Simulation summary

Crystal	Space group	System	Theory	Remark	Result
Si<sub>2</sub>N<sub>2</sub>O	Cmc2<sub>1</sub>, #36	Co-on-Si substitution, net spin 4 μB at charge -1 and 3 μB at charge -2	HISS	-	mass-weighted displacement ΔQ between the charge states (-1/-2) 1.29 amu^½ Å; largest displacement of an atom between the charge states (-1/-2) 0.17 Å
the reaction Ru(Cp)* → Ru* + (Cp)* on Al-terminated RuAl(100) precovered with 7.4 Al per nm²	-	1.07 nm² cell	harmonic transition-state theory on rev-vdW-DF2	this method missed its lab check on clean surfaces' barriers; DFT didn't follow the whole path	log10 of the forward rate constant in s⁻¹ (200 °C) -8.5; log10 of the forward rate constant in s⁻¹ (300 °C) -4.7; log10 of the forward rate constant in s⁻¹ (400 °C) -2.1; log10 of the backward rate constant in s⁻¹ (300 °C, per site at unit coverages) 10.5